DFT results

CdMnSeTe [#160], +1% uniaxial deformation along [0001] by SCAN (remark: not the ground state) → net magnetic moment 1.25 μB/atom
Ca$_2$CuFe$_2$O$_5$ [#65] by DFT (r2SCAN) → net magnetic moment 0.00 μB/atom
CuAlCr4S8 [F-43m], -1.5% biaxial strain in the (001) plane by DFT (r2SCAN) → net magnetic moment 0.86 μB/atom
Ru$_6$Rh$_7$Co [#156] by DFT (PBEsol) → net magnetic moment 0.11 μB/atom